The reaction O-H* + SiMe2(nBu)(NMe2) → O-SiMe2(nBu)* + HNMe2 (SiMe2(nBu)(NMe2) = butyl(dimethylamino)dimethylsilane) on OH-terminated amorphous Al2O3 (7.2 OH nm⁻²) (in-plane cell area 2.22 nm²) was studied in optB88-vdW//r²SCAN+rVV10 (remark: r2SCAN+rVV10 missed its lab check on barriers; a lower path may exist; one patch of a glass that a learned potential made; the slab has a lower form), where its activation energy from the adsorbed state equals 1.01 eV and its transition-state energy relative to the separated reactants equals -0.59 eV.
The initial uptake of MoCl5 after the inhibitor thiophene (100 Pa; a layer with a one-molecule gap in each cell wherever it stays) on bare W(110) surface versus an amorphous Si3N4 surface with 4.3 NH2 per nm² and 4.3 NH per nm² (precursor pressure at the surface 10 Pa) was studied in transition-state theory on rev-vdW-DF2//r²SCAN+rVV10 (no better than guessing on published processes) (remark: this method missed its lab check on sticking probabilities; first steps on ideal surfaces, not a film's selectivity; one patch of a glass that a learned potential made; the limits are for a further step that takes 1 s or no time; the slab has a lower form; this approach missed its lab check on selectivity; uptake on Si3N4 may be too high; uptake on W(110) may be too high), where its lower limit of log10 of the uptake-rate ratio W(110)/Si3N4 at 550 °C equals 0.4 and its upper limit of the log10 uptake-rate ratio W(110)/Si3N4 at 550 °C equals 1.4.
Helium diffusing interstitially in RuAl (ruthenium aluminide) in #221 (at 1 bar He, assuming a dilute solution and no compound formation) was studied in r²SCAN+rVV10 + harmonic transition-state theory on rescaled r²SCAN geometries and vibrations (remark: not checked against measurements; the barrier differs much at the rougher settings that chose the path), where its base-10 logarithm of the permeability in atoms per meter per second at 100 °C equals -52.5, its base-10 logarithm of the permeability in atoms per meter per second at 400 °C equals -21.7 and its base-10 logarithm of the permeability in atoms per meter per second at 800 °C equals -7.4.
The 12 Zn atoms in amorphous In-Ga-Zn-O (In:Ga:Zn = 1:4:1) (quenched, defect-free, sample ID 2) was studied in LAK on r²SCAN geometries (remark: such values missed their lab check; a learned potential made the glass), where its mean absolute ⁶⁷Zn NQCC (C_Q) over all Zn nuclei equals 18.8 MHz, its average absolute nuclear quadrupole coupling constant (C_Q) of ⁶⁷Zn for the 7 sites with 4-fold oxygen coordination equals 22.2 MHz and its average absolute nuclear quadrupole coupling constant (C_Q) of ⁶⁷Zn for the 5 sites with 5-fold oxygen coordination equals 14.0 MHz.
Within DD-PBE0 on HSE06 geometries, boron at an interstitial site in Si (silicon) (charge 0, spin 1/2, about Cs symmetry, nucleus: Si with 4 Si at 2.33 to 2.36 Å, 3.26 Å from the atom with the most spin) (remark: this charge is never the stable one) is found to have a spin-up minus spin-down electron count in the atom's Voronoi cell of 0.134 electrons.
Within optB88-vdW//rev-vdW-DF2, the surface reaction AlCl2_ads → AlCl_ads + Cl_ads on single-crystal Mo(110) (remark: this method puts whole depositions too far uphill) is found to have a reaction energy at infinite separation of the adsorbed species of -0.64 eV.
Within B2GP-PLYP-D3(BJ)//ωB97X-D3(BJ), gaseous Ta(NtBu)H (name: (tert-butylimido)hydridotantalum) (remark: not checked against measurements; a ground state's spin is unsure; lacks the spin-orbit correction) is found to have a vertical ionization energy of 6.48 eV and an adiabatic IP of 6.38 eV.
the reaction Ru(dmpd)2* + H* → Ru(dmpd)* + Hdmpd* on Ru(10-11) (Hdmpd: 2,4-dimethyl-1,3-pentadiene, dmpd: 2,4-dimethylpentadienyl) was studied in optB88-vdW//rev-vdW-DF2 (remark: the same calculation in rev-vdW-DF2 missed its lab check; the path may rise further; only an estimate, as no saddle converged), where its reaction barrier referenced to the separately adsorbed reactants equals 1.28 eV.